Simulation summary

At the RPBE level, zinc-blende GaAs (F-43m) shows a theoretical maximum bandgap in the neighbourhood of the Fermi energy of 0.501 eV and a theoretical HOMO-LUMO gap of 0.501 eV. In experiments on it, the band gap is 1.42 eV (sphalerite, 298 K).

At the HSEsol level, a Bi-on-Ge substitution in GeSiO4 (Cmmm) (1 in 4) (remark: doubtful) shows a theoretical maximum bandgap in the neighbourhood of the Fermi energy of 1.727 eV, a cell spin magnetic moment of 0.000 μ_B and a highest spin magnetic moment among all atomic sites of 0.000 μ_B.

According to PBE, Ge7Si5 (C2) has a theoretical maximum bandgap in the neighbourhood of the Fermi energy of 0.538 eV and a theoretical HOMO-LUMO gap of 0.538 eV.

At the HSE06@PBE level, Ga4TeSe2S (P3m1) shows a theoretical maximum bandgap in the neighbourhood of the Fermi energy of 1.077 eV and a theoretical HOMO-LUMO gap of 1.077 eV.